DFT results

## intermetallic NbCr₈ (space group I4/mmm, #139)
r2SCAN meta-GGA results
volume: 12.0 Å³ per atom

## Sr2MnReO6 (space group Fm-3m)
AM05 results
remark: doubtful
DOS near EF (about ±0.2 eV): 0.429 states/eV per atom
spin polarization ratio near the Fermi energy: -19.31 %
highest spin moment of any atom: 3.189 Bohr magnetons

## Ru2NiCu5 (space group P3m1)
HSE06 hybrid DFT results
DOS near EF (about ±0.2 eV): 0.458 states/eV per atom

## SiCl₄ (tetrachlorosilane) (space group I-43m, #217), at 0.5 GPa
MN15-L results
me*: 0.58 m_0

## GaNaGeO₄ (space group I-4, #82)
HSE06+BSE results
binding energy Eb of the lowest-energy direct exciton: 0.720 eV
energy of the lowest optically active exciton: 4.576 eV
n_BSE(589 nm): 1.817

## PbSnMgSe₃ (lead tin magnesium selenide) (space group P2₁/m, #11)
SOGGA results
remark: doubtful
me*: 0.17 m_0

## Ba₂ZnP₂ (barium zinc phosphide) (space group Cmc2₁, #36)
HSE06 hybrid DFT results
calculated E_gap: 0.68 eV

## CdZn₆Se₇ (cadmium zinc selenide) (space group R3m, #160), +0.75% biaxial strain in the (0001) plane
HSE06 hybrid DFT results
calculated minimum direct band gap: 1.913 eV
directional harmonic mean hole mass ⟨1/mh*⟩⁻¹: 0.447 m_0
strain energy per atom: 0.977 meV atom⁻¹
direction-averaged in-plane stress σip (positive for tension): 0.866 GPa

## L12 Cu₃Ag, on the lattice of PdCu3
PET-MAD-S 1.6 (machine-learned potential) results
longitudinal sound speed in the polycrystalline material: 4.713 km/s
vt (polycrystal): 2.288 km/s
Debye temperature (elastic): 331.1 K

## intermetallic Mo₂Co₅Ru (space group Amm2, #38)
HSE06 hybrid DFT results
calculated E_gap: 0.00 eV

## BePb₃S₄ (beryllium lead sulfide) (space group R-3m, #166)
DFT (PBEsol) results
DOS near EF (about ±0.2 eV): 0.059 states/eV per atom

## ScLiSeTe (space group R3m, #160)
DFT (PBEsol) results
theoretical density: 3.784 g/cc
average nearest-neighbour interatomic distance: 2.630 angstrom
unit-cell parameter a: 4.438 angstrom
⟨dNN⟩ (Li site, 4-fold coordination): 2.659 angstrom

## AuNdO2 (space group R-3m)
rMS-RPBEl results
DOS near EF (about ±0.2 eV): 1.095 states/eV per atom
mean carrier speed at the Fermi energy: 0.437 10⁵ m/s
spin polarization ratio near the Fermi energy: 97.64 %
highest spin moment of any atom: 2.703 Bohr magnetons

## CF₂OS (space group P2₁/c, #14), -2.25% biaxial strain in the (010) plane, other dimensions held
r²SCANh results
calculated minimum direct band gap: 4.649 eV

## Ag₂ZnAlTe₄ (silver zinc aluminum telluride) (space group Fmm2, #42)
HSE06 hybrid DFT results
DOS near EF (about ±0.4 eV): 0.386 states/eV per atom

## C₄H₁₂Si (space group Pnma, #62)
rVV10 results
calculated minimum direct band gap: 5.583 eV